Calculated properties

Crystal & Theory & Remark & Result \\
\hline
O hopping along Si³⁺-O-Si³⁺ at a Si(111)/SiO2 interface, model E (across 12: Si-O-Si 128°) & r²SCAN (VASP, relaxed, cutoff ev: 700) & - & formation energy referenced to the atom in crystalline Si 4.19 eV \\
O$_{ads}$ on Co(0001) (O$_{2}$ dose 100 L, dosing temperature 250 K) & the mean of r²SCAN and BEEF-vdW & a bulk oxide is more stable & adsorption energy of the last-adsorbed oxygen atoms -2.20 eV; ⟨E$_{ads}$(O)⟩ -2.45 eV \\
Si hopping along Si⁰-Ge(for Si¹⁺)-O at a Si(110)/SiO2 interface, model B (entry 28: Si-Si 2.34 Å, Si-O-Si 133°) & HSE06 & - & activation barrier E$_{a}$ for the diffusion jump 0.87 eV \\
B for Ge in the film (site 24, with 7 Ti as neighbours) at a contact of amorphous Ti0.50(Si,Ge)0.50 on Si0.5Ge0.5, wide sample 6 & a tunnelling model on HSE06+SOC & - & log10(contact resistivity in ohm-cm²) -8.88 \\
C-doped Ru (10-14) GB (model 2, interstitial site 2) & r2SCAN & - & segregation energy per defect -1.78 eV; grain boundary energy (GBE) 0.883 J/m^2; GB expansion e$_{GB}$ 0.339 Å; specific grain boundary resistance 0.46 fΩ m² \\
a (11-24) grain boundary in Ru & r2SCAN & - & grain boundary energy (GBE) 1.939 J/m^2; GB expansion e$_{GB}$ 0.342 Å; specific grain boundary resistance 0.783 fΩ m² \\
Si-site Sb at the junction of amorphous Ti$_{0.50}$Si$_{0.50}$ with Si (sample no. 15, layer 2, site no. 4, local environment: 1 Ti, 4 Si) & r²SCAN (VASP, relaxed, k points: 4, spin orbit: False) & - & segregation energy with respect to a bulk site -0.58 eV; change in electron Schottky barrier height -0.230 eV; excess volume introduced by the dopant 9.26 Å3 \\
As in a void of the film (site 3, with 4 Ti and 4 Si as neighbours) at a contact of amorphous Ti0.50Si0.50 on Si, sample 17 & HSE06+SOC & - & segregation energy with respect to a bulk site -0.39 eV; change in electron Schottky barrier height 0.002 eV \\
oxygen on a monolayer of Os on Rh on Os(0001) at +4% strain & BEEF-vdW (VASP, free layers: 2, k points: 12, layers: 7) & - & adsorption energy of atomic oxygen at 1/4 monolayer coverage -3.01 eV \\
H migration along O-Si⁴⁺-O at the Si(001)/SiO$_{2}$ interface under +1.0% strain (model B, around site 30, Si-O-Si angles 153° and 157°) & HSE06 & - & formation energy referenced to the atom in crystalline Si 0.36 eV; net energy change on hopping 0.03 eV; activation barrier E$_{a}$ for the diffusion jump 0.97 eV \\
O on Re–Rh–Re(0001) under -1% strain & the mean of r²SCAN and BEEF-vdW & - & adsorption energy of atomic oxygen at 1/4 monolayer coverage -3.50 eV; ΔE$_{ads}$(O, 1/4 → 1/2 ML) -3.29 eV; differential O adsorption energy from 1/2 to 1 ML -3.01 eV; work function shift at 1/4 ML coverage -0.13 eV; perpendicular O vibrational frequency at 1/4 ML 531 cm-1; energy of interchanging the first and second layers of the O-covered surface 0.31 eV per atom \\
Sb for Ge in the film (site 6, with 5 Ti and 2 Si as neighbours) at a contact of amorphous Ti0.50(Si,Ge)0.50 on Si0.5Ge0.5, sample 6 & HSE06+SOC & - & segregation energy with respect to a bulk site -0.95 eV; change in electron Schottky barrier height -0.048 eV \\
B-for-Si substitution at plane 2, site 1 (4-fold coordinated by Si) in a-Ti$_{0.50}$Si$_{0.50}$-on-Si contact sample 22 & r2SCAN & - & excess volume introduced by the dopant -8.69 Å3; residual energy after dopant removal 0.00047 eV; magnitude of the residual volume change after removing the dopant 0.026 Å3 \\
O adsorbed on monolayer Mo on Rh(111) & the mean of r²SCAN and BEEF-vdW & a layer is far from its own lattice & adsorption energy of atomic oxygen at 1/4 monolayer coverage -4.10 eV; ΔE$_{ads}$(O, 1/4 → 1/2 ML) -4.07 eV; energy of interchanging the first and second layers of the O-covered surface 0.58 eV per atom \\
tin impurity occupying germanium site 4 in plane 2, surrounded by 2 Ge and 2 Si, at an amorphous Ni$_{0.50}$(Si,Ge)0.50 contact on Si$_{0.5}$Ge$_{0.5}$ (sample 2) & HSE06+SOC & - & segregation energy with respect to a bulk site -0.05 eV; change in electron Schottky barrier height -0.021 eV \\
oxygen on a monolayer of Ir on Re on Ir(111) at +4% strain & the mean of r²SCAN and BEEF-vdW & - & adsorption energy of atomic oxygen at 1/4 monolayer coverage -1.62 eV; ΔE$_{ads}$(O, 1/4 → 1/2 ML) -1.18 eV; energy of interchanging the first and second layers of the O-covered surface -0.29 eV per atom \\
oxidative addition of the H$_{3}$Si–GeH$_{3}$ bond to Al(CH$_{3}$) & CCSD(T) at the basis limit & - & insertion barrier ΔE‡ 68.17 kJ mol⁻¹; net energy change from reactants to products -121.57 kJ mol⁻¹; singlet-to-triplet excitation energy of the inserting species 205.22 kJ mol⁻¹ \\
phosphorus jump along the Si(II)–O–Si(II) bridge at the interface between Si(110) and SiO$_{2}$ (model A, across 24, Si–O–Si bond angle 146°) & PET-MAD (a learned potential) & - & formation energy referenced to the atom in crystalline Si 3.85 eV \\
(21-30) grain boundary in ruthenium doped interstitially with oxygen at position 2 & LDA (CP2K, on a learned potential's structure) & - & specific grain boundary resistance 0.767 fΩ m² \\
Cu Σ19(331) GB with co-segregated C (interstitial site 2) and S (large-volume substitutional site) & LDA (SIESTA, on a learned potential's structure, single-ζ) & - & specific grain boundary resistance 1.854 fΩ m² \\
oxygen on Cu(111) at +9% strain & RPA (VASP, free layers: 2, k points: 12, layers: 4) & - & adsorption energy of atomic oxygen at 1/4 monolayer coverage -2.10 eV; ΔE$_{ads}$(O, 1/4 → 1/2 ML) -0.87 eV \\
Co Σ5(100) twist GB + F_i (site 3) + N_Co (loose site) + B_Co (tight site) & PET-OMATPES (a learned potential, grain ang: 12) & - & segregation energy per defect -1.32 eV; GB expansion e$_{GB}$ 0.991 Å \\
rhodium Σ5(310) boundary with an interstitial boron impurity at site #1 & LDA (VASP, on a learned potential's structure, mesh ang: 32) & - & segregation energy per defect -1.41 eV; grain boundary energy (GBE) 0.73 J/m^2 \\
+5%-strained nickel (111) surface with adsorbed O atoms & the mean of r²SCAN and BEEF-vdW & - & adsorption energy of atomic oxygen at 1/4 monolayer coverage -2.58 eV; energy of interchanging the first and second layers of the O-covered surface 0.00 eV per atom \\